Calculated properties

When BS in No. 12 is calculated with rev-vdW-DF2, the volume is 14.1 Å³ per atom. When IrPd2Sb2Te in No. 62 is calculated with r²SCAN, the volume is 20.7 Å³ per atom. When Bi2K4S in No. 12 is calculated with r²SCAN+rVV10, the formation energy is -0.77 eV per atom. When BiCuS2 in Pnma is calculated with rev-vdW-DF2, the formation energy is -0.33 eV per atom. Experiment gives it a formation enthalpy of -138.2 kJ/mol, or -0.3581 eV/atom (298 K, EMF). When a Cu interstitial in wurtzite CSi is calculated with the study of a defect (r²SCAN, against HSE06's band edges, with one trapped carrier's self-interaction removed), the defect's formation energy in mid-gap, under the growth that favours it is 5.22 eV and the mid-gap cost of interstitial Cu from its element is 5.22 eV. When Cl14CsNi7Si7Y14 in No. 174 is calculated with r²SCAN+rVV10, the mean surface energy of the equilibrium shape is 0.22 J/m², the share of the equilibrium shape on its main form of face is 84 %, the flatness of the equilibrium shape is 9.48, the elongation of the equilibrium shape is 1 and the sphericity of the equilibrium shape is 0.45. We ran PBEsol on Sc7Zr11HgB34Bi in P3m1 and found that its volume is 10.7 Å³ per atom. We ran r²SCAN+U on Li2GaRhTi2O8 in P212121 and found that its volume is 10.3 Å³ per atom.